DFT results

Q: What does r2SCAN+rVV10 give for the tantalum oxytriiodide (001) surface (No. 12)?
A: The surface energy is 0.14 J/m2.

Q: What does the study of a defect (r2SCAN, against HSE06's band edges) give for an interstitial Cu atom (Cu_i) in CaMg3O4 (No. 166)?
A: The defect's formation energy in mid-gap, under the growth that favours it is 5.42 eV and the mid-gap cost of interstitial Cu from its element is 5.42 eV.

Task: estimate the r2SCAN meta-GGA result for ThSiS4 (I-42d).
Answer: net magnetic moment 0.00 μB/atom

Task: estimate the r2SCAN meta-GGA result for Ta2WC3 (No. 62).
Answer: density 14.79 g/cm³, energy above competing phases 57 meV/atom, cohesive energy 8.25 eV/atom and states at Fermi level 0.13 per eV per atom